DFT results

formula  space group  functional  energy of formation [eV per atom]
CuHgBeAlTe4  P222_1  r2SCAN+rVV10  -0.33